Simulation summary

crystal	symmetry	system	theory	remark	result
K$_{2}$MgH$_{4}$Cr$_{2}$O$_{10}$	P$\bar{1}$	chlorine-on-oxygen substitution (site 2 of 5), 1 in every 20 substituted	PBEsol+SOC	-	net μ$_{spin}$ per cell 1.001 μB; largest atomic spin magnetic moment 0.815 μB; maximum absolute m$_{orb}$ over all atomic sites 0.022 μB
Cd$_{4}$Hg$_{2}$Se$_{3}$Te$_{3}$	P3m1	gold-on-mercury substitution (next to 1 Se and 3 Te), 1 in every 6 substituted	r²SCAN+rVV10	doubtful: the moment doesn't fit the electron count, so bands are partly filled on this k-mesh	net μ$_{spin}$ per cell 0.556 μB; largest atomic spin magnetic moment 0.078 μB
BiSbSe$_{2}$Te	R3m	titanium-on-antimony substitution, with 25% titanium	LDA	doubtful: the moment doesn't fit the electron count, so bands are partly filled on this k-mesh	net μ$_{spin}$ per cell 0.857 μB; largest atomic spin magnetic moment 0.459 μB
V$_{2}$MnBr$_{6}$	C2/m	neutral manganese antisite on the vanadium site, supercell size: 27 atoms	r²SCAN	not the ground state	net μ$_{spin}$ per cell 35 μB; largest atomic spin magnetic moment 4.619 μB
InGaO$_{3}$ II	-	iron-on-gallium substitution, 1 in every 6 substituted	r²SCAN	-	net μ$_{spin}$ per cell 4.998 μB; largest atomic spin magnetic moment 4.077 μB
CsPbBr$_{3}$	R$\bar{3}$c	gallium-on-lead substitution, 1 in every 6 substituted	GGA-PBEsol	doubtful: the moment doesn't fit the electron count, so bands are partly filled on this k-mesh	net μ$_{spin}$ per cell 0.556 μB; largest atomic spin magnetic moment 0.161 μB
tiemannite (HgSe)	-	nickel-on-mercury substitution, 1 in every 16 substituted	PBEsol+SOC	doubtful: the moment doesn't fit the electron count, so bands are partly filled on this k-mesh	net μ$_{spin}$ per cell 1.808 μB; largest atomic spin magnetic moment 0.955 μB; maximum absolute m$_{orb}$ over all atomic sites 0.240 μB
LaFe2Si	R3m	neutral Fe vacancy (site 2 of 2), 32-atom cell	MGGAC	doubtful	net μ$_{spin}$ per cell 30.16 μB
zircon ScVO$_{4}$	-	palladium-on-vanadium substitution, 1 in every 8 substituted	vdW-DF	-	net μ$_{spin}$ per cell 1 μB; largest atomic spin magnetic moment 0.355 μB
CuFeSe$_{2}$	P$\bar{4}$2m	cadmium-on-copper substitution (6-fold site), 1 in every 8 substituted	N12	doubtful	net μ$_{spin}$ per cell 0.000 μB; largest atomic spin magnetic moment 2.894 μB
Cs$_{2}$MnCl$_{6}$	Fm$\bar{3}$m	neutral chlorine monovacancy, supercell size: 36 atoms	r²SCAN+rVV10	-	net μ$_{spin}$ per cell 13 μB; largest atomic spin magnetic moment 3.666 μB
ordered PbS$_{0.75}$Te$_{0.25}$	Cmmm	arsenic-on-sulfur substitution (site 2 of 2), 1 in every 12 substituted	GGA-PBEsol	doubtful	net μ$_{spin}$ per cell 0.200 μB; largest atomic spin magnetic moment 0.037 μB